First-principles data

With ωB97X-D3(BJ), we obtain for gaseous WO(NMe2)2⁻ (doublet, anion of: bis(dimethylamido)oxotungsten) a lowest Hirshfeld spin population on one dimethylamido ligand of 0.05 and a highest Hirshfeld spin population on one dimethylamido ligand of 0.07.